Within r²SCAN+rVV10, MoF6 adsorbed on a full inhibitor layer of bis(dimethylamino)dimethylsilane (bound by SiMe2(NMe2)2 → SiC4H12N* + C2H6N*; 1.3 per nm²) on W(110) (clean surface) (A = 1.48 nm² per cell) (remark: not checked against measurements) is found to have a molecular adsorption energy (negative if bound) of -3.20 eV.
H2 adsorbed on a full inhibitor layer of bis(dimethylamino)dimethylsilane (bound by SiMe2(NMe2)2 + H* → SiC4H12N* + C2H7N; 0.7 per nm²) on methylated amorphous SiO2 with 2.8 × 10¹⁴ Si-CH3/cm² and 1.4 × 10¹⁴ OH/cm² (SiOCH model) (A = 1.45 nm² per cell) was studied in r²SCAN+rVV10 (remark: this method missed its lab check on layers' densities and losses; one patch of a glass that a learned potential made; the slab may have a lower form), where its molecular adsorption energy (negative if bound) equals -0.05 eV.
Within rev-vdW-DF2//r²SCAN+rVV10, tricarbonyl(2,3-dimethylbutadiene)ruthenium adsorbed on a full inhibitor layer of aniline (bound by aniline → C6H6N* + ½ H2; 1.9 per nm²), less one molecule per cell, on Ru(0001) (clean surface) (A = 1.57 nm² per cell) (remark: not checked against measurements) is found to have a molecular adsorption energy (negative if bound) of -3.71 eV.